We ran r²SCAN on Na3Am2(BO3)3 [Amm2] and found that its electrons per atom (filled shells, O 2p) is 4.9 and its band centre from the valence band top (filled shells, O 2p) is -4.45 eV. When YCoNiSi2 [I-4m2] is calculated with r²SCAN, the nearest neighbours (Co–Si) is 2.28 Å, the nearest neighbours (Ni–Si) is 2.28 Å and the nearest neighbours (Y–Si) is 3.04 Å. We ran r²SCAN on Na3Zn2RuO6 [C2/m] and found that its electron density of states mass is 9.4 m_e, its effective density of conduction states at 300 K is 7.2e+20 per cm³, its distance to the next conduction band of its spin is 0.13 eV, its hole mass is 3.6 m_e, its hole density of states mass is 8.1 m_e and its effective density of valence states at 300 K is 5.7e+20 per cm³. We ran r²SCAN on Pd3Pt3Al2 [Pmmm] and found that its volume is 14.6 Å³ per atom. We ran r2SCAN+U on TlBaMoF6 [P-31c] and found that its electron density of states mass is 0.69 m_e, its effective density of conduction states at 300 K is 1.4e+19 per cm³, its distance to the next conduction band of its spin is 1.50 eV, its distance to the conduction bottom of the other spin is 0.10 eV, its hole mass is 4.1 m_e and its hole density of states mass is 3.4 m_e. We ran r²SCAN on Ti3Mn2Pt [P4/mmm] and found that its mean Bader basin volume (Ti) is 9.7 Å³, its mean Bader basin volume (Mn) is 16.3 Å³ and its mean Bader basin volume (Pt) is 21.3 Å³. We ran r²SCAN on Sr2Mg2Ni15 [R-3m] and found that its plasma frequency is 3.03 eV, its rms Fermi velocity is 2.15 ×10⁵ m/s, its resistivity times mean free path is 16.5 ×10⁻¹⁶ Ω m², its lowest plasma frequency is 3.01 eV, its highest plasma frequency is 3.07 eV and its resistivity times mean free path along best axis is 15.4 ×10⁻¹⁶ Ω m². When Sr4PbO5 [I4] is calculated with r²SCAN, the calculated least direct gap is 3.49 eV and the calculated band gap with spin-orbit coupling is 2.93 eV. When WRh4Pt4 [I4/mmm] is calculated with r²SCAN, the mean Bader basin volume (W) is 12.2 Å³, the mean Bader basin volume (Rh) is 14.0 Å³ and the mean Bader basin volume (Pt) is 15.7 Å³. When CrAu3 [Pm-3m] is calculated with r²SCAN, the log moment slope with log volume is 0.05 and the hydrostatic bulk modulus is 138 GPa. When AgSn3Te4 [I4/mmm] is calculated with r2SCAN+rVV10, the field gradient Vzz (Ag) is 1.10 ×10²¹ V/m² and the field gradient's asymmetry (Ag) is 0.00. When Y2AgGa [Fm-3m] is calculated with r²SCAN, the absorption of a small sphere in water (400 to 700 nm) is 17 μm²/μm³ and the absorption of a small sphere in water (700 to 1350 nm) is 5.9 μm²/μm³. When Y5Ru2Rh [I4/mcm] is calculated with r²SCAN, the mean interband ε2 from 800 to 2500 nm is 42. We ran HSE06 on C15H14N3O2Pd [P-1] and found that its calculated least direct gap is 2.58 eV and its calculated band gap with spin-orbit coupling is 2.51 eV. We ran r²SCAN on Y8PtSe4S3 [R-3m] (remark: metallic, and in good metals electrons carry most of the heat) and found that its bulk over shear modulus is 1.70, its longitudinal sound speed is 4.92 km/s, its transverse sound speed is 2.82 km/s, its mean sound speed is 3.14 km/s, its Debye temperature is 327 K and its minimum lattice thermal conductivity is 0.72 W/(m K). We ran r²SCAN on MgAg5Sb [P4/mmm] and found that its interband ε2 (3 eV) is 5.4 and its interband ε2 (5 eV) is 4.0.